* CdGa2HfO6 (P-3m1): HSEsol computed VBM–CBM gap 2.64 eV
* monoclinic Ba2 O12 Os2 Pb1 Sn1 (C2): SevenNet-0 (machine-learned potential) atomic volume 17.1 A^3/atom